First-principles data

We ran MS1 on the (110) HfRu2Ge surface in Fm-3m (t_film = 8.8 Å) (remark: doubtful: it includes the strain energy of another functional's geometry) and found that its surface energy is 2.33 J/m2.
When the (11-20) surface of Nb3PdS6 in R-3 (8.7 Å film) is calculated with DFT (r2SCAN), the surface energy is 0.40 J/m2.
We ran DFT (r2SCAN) on the (001) surface of NiWO4 in P21/c (5.0 Å film) and found that its surface energy is 1.00 J/m2.
When the (110) NbCoNiAl surface in F-43m (t_film = 8.3 Å) is calculated with DFT-PBEsol, the surface energy is 2.11 J/m2.
When the (11-20) RaCa2As2 surface in P-3m1 (t_film = 7.3 Å) is calculated with DFT-PBEsol, the surface energy is 0.73 J/m2.
We ran PET-OMat-S (machine-learned potential) on the (010) strontium iron niobate surface in P21/c (t_film = 5.6 Å) (remark: not the ground state; doubtful) and found that its surface energy is 0.84 J/m2.
We ran DFT (r2SCAN) on the (110) surface of V2MoCr in P4/mmm (8.4 Å film) and found that its surface energy is 2.92 J/m2.
When the (001) MgIn2 surface in C2/c (t_film = 13.7 Å) is calculated with DFT-PBEsol, the surface energy is 0.65 J/m2.
When the (010) cobalt phosphosulfide surface in Pmn21 (t_film = 13.1 Å) is calculated with DFT-PBEsol, the surface energy is 1.74 J/m2.
We ran DFT-PBEsol on the (110) TaPd surface in P4/nmm (t_film = 4.6 Å) and found that its surface energy is 2.27 J/m2.
When the (11-20) surface of Pt2Cu3Al2 in R3m (5.5 Å film) is calculated with DFT (r2SCAN), the surface energy is 1.56 J/m2.
We ran DFT (r2SCAN) on the (11-20) Al3BN2P2 surface in P3m1 (t_film = 4.9 Å) and found that its surface energy is 0.94 J/m2.